Within rev-vdW-DF2, MoO2I2 on C/Mo(110) at an C precoverage of 8.9 atoms/nm² (1.12 nm² of surface per periodic cell) (remark: the surface itself rearranges; the layer rearranges into a higher form than its reference, and a lower one may exist; it may split as it lands; the layer has a lower arrangement that the search missed; may include a further rebuilding of the surface) is found to have a shortest bond from adsorbate Mo to surface Mo of 2.46 Å, a shortest I-Mo distance (adsorbate I, surface Mo) of 2.77 Å, a shortest O-Mo distance (adsorbate O, surface Mo) of 1.90 Å, a longest intra-adsorbate Mo-I bond length of 3.05 Å and a longest intra-adsorbate Mo-O bond length of 1.99 Å.